Task: estimate the HSEsol result for MnLiCsTe$_{2}$ (space group No. 119) (remark: not the ground state).
Answer: volume 32 Å^3/atom

Task: estimate the LDA result for Ni$_{3}$MgS$_{4}$ (space group No. 215).
Answer: volume 16 Å^3/atom